Calculated properties

r2SCAN predicts that antiperovskite Mn₃ZnN has a spin polarisation of the electronic states near the Fermi level of -53.85 % and a highest zone-center phonon frequency of the computed cell of 651.0 cm⁻¹.
r2SCAN gives Cr3Si (Fm-3m) (+1.6% uniaxial strain along [001], other dimensions held) (remark: doubtful) a mean nearest-neighbor separation of 2.515 Å, a shortest center-to-vertex distance in the Si coordination polyhedron of 2.515 Å and a maximum first-shell Si–neighbour separation r_max of 2.515 Å.